First-principles data

| Compound | Space group | Functional | Lowest zone-center optical phonon frequency (negative if imaginary) [cm-1] |
|---|---|---|---|
| triclinic GaAlIn₂B₂P₆ | P1, no. 1 | PET-OMat-S (machine-learned potential) | 76.43 |